Computed values

compound, case, method, remark, E_ads before reaction (negative = bound) [eV], reaction energy relative to the separated reactants [eV]
Cl-covered Ge(001)-2×1, "reaction GeCl2(g) + Cl* → GeCl3* (insertion in a surface bond) at a surface Sn atom next to Ge, 2.56 nm² cell", ωB97M-V//r2SCAN+rVV10, not checked against measurements, -0.43, -0.71